Within r2SCAN, SrSO4 (I41/a) is found to have a splitting of the top two valence bands of 0.12 eV.
RbIn$_{2}$AcCl$_{6}$ (R3) was studied in r2SCAN+rVV10, where its splitting of the top two valence bands equals 0.19 eV.
NaVTeO5 (P21/c) was studied in r2SCAN, where its splitting of the top two valence bands equals 0.00 eV.
Within r2SCAN+rVV10, C10H14Cl4 (P21) is found to have a splitting of the top two valence bands of 0.00 eV.
Within r2SCAN, Ca$_{2}$SiO$_{4}$ (C2) is found to have a splitting of the top two valence bands of 0.23 eV.
Within r2SCAN, LiZnAcF6 (P312) is found to have a splitting of the top two valence bands of 0.00 eV.
Within r2SCAN, cotunnite-type ThO$_{2}$ is found to have a splitting of the top two valence bands of 0.07 eV.
LiLaOTe (P4/nmm) was studied in r2SCAN, where its splitting of the top two valence bands equals 0.00 eV.
MgZn$_{2}$BeO$_{4}$ (I$\bar{4}$2m) was studied in r2SCAN, where its splitting of the top two valence bands equals 0.00 eV.
Within r2SCAN, NaMgRhH$_{6}$ (F$\bar{4}$3m) is found to have a splitting of the top two valence bands of 0.00 eV.
C$_{9}$H$_{13}$Cl$_{2}$N$_{3}$O$_{4}$PtS (P$\bar{1}$) was studied in r2SCAN+rVV10, where its splitting of the top two valence bands equals 0.04 eV.
Within r2SCAN, CaTiWO6 (P-31c) is found to have a splitting of the top two valence bands of 0.02 eV.
Within r2SCAN+rVV10, C$_{9}$H$_{16}$N$_{2}$O$_{3}$ (P$\bar{1}$) is found to have a splitting of the top two valence bands of 0.00 eV.
Cs$_{3}$Sm$_{2}$HoTe$_{6}$ (C2/m) was studied in r2SCAN+rVV10, where its splitting of the top two valence bands equals 0.00 eV.
Within r2SCAN+rVV10, K$_{2}$TbErSe$_{4}$ (P2/m) is found to have a splitting of the top two valence bands of 0.00 eV.
BeP$_{2}$O$_{6}$ (C222$_{1}$) was studied in r2SCAN, where its splitting of the top two valence bands equals 0.03 eV.
Cu$_{2}$CdGeS$_{4}$ (I$\bar{4}$2m) was studied in r2SCAN, where its splitting of the top two valence bands equals 0.00 eV.
Within r2SCAN+rVV10, SrSe (P6$_{3}$/mmc) is found to have a splitting of the top two valence bands of 0.00 eV.
Within r2SCAN, Cd$_{2}$SnSiP$_{4}$ (I$\bar{4}$) is found to have a splitting of the top two valence bands of 0.04 eV.
Within r2SCAN+rVV10, C$_{12}$H$_{28}$Cs$_{2}$MgN$_{12}$O$_{22}$ (P$\bar{1}$) is found to have a splitting of the top two valence bands of 0.01 eV.
Rb$_{3}$Tl$_{2}$Br$_{5}$ (C2/m) was studied in r2SCAN+rVV10, where its splitting of the top two valence bands equals 0.37 eV.
Be(IO$_{3}$)$_{2}$ (C2/c) was studied in r2SCAN+rVV10, where its splitting of the top two valence bands equals 0.00 eV.
Within r2SCAN+rVV10, Cs$_{2}$CePr$_{2}$Se$_{6}$ (C2/m) is found to have a splitting of the top two valence bands of 0.00 eV.
LaZnGeBr (R-3m) was studied in r2SCAN+rVV10, where its splitting of the top two valence bands equals 0.00 eV.
Within r2SCAN+rVV10, NaAgZrTe$_{3}$ (P2$_{1}$/m) is found to have a splitting of the top two valence bands of 0.18 eV.
Within r2SCAN+rVV10, RbCeCl5 (C2/c) is found to have a splitting of the top two valence bands of 0.00 eV.
HoSeF (Pnma) was studied in r2SCAN, where its splitting of the top two valence bands equals 0.28 eV.
Within r2SCAN+rVV10, Na$_{2}$SrThTe$_{4}$ (P2/m) is found to have a splitting of the top two valence bands of 0.00 eV.
C$_{16}$H$_{14}$MnN$_{3}$O$_{4}$ (P$\bar{1}$) was studied in r2SCAN+rVV10, where its splitting of the top two valence bands equals 0.01 eV.
Within r2SCAN+rVV10, Cs$_{5}$TaO$_{4}$Cl$_{2}$ (Amm2) is found to have a splitting of the top two valence bands of 0.00 eV.
K$_{2}$ZnTiSe$_{4}$ (I$\bar{4}$) was studied in r2SCAN+rVV10, where its splitting of the top two valence bands equals 0.22 eV.
Within r2SCAN, PdCl$_{3}$ (C2/c) is found to have a splitting of the top two valence bands of 0.00 eV.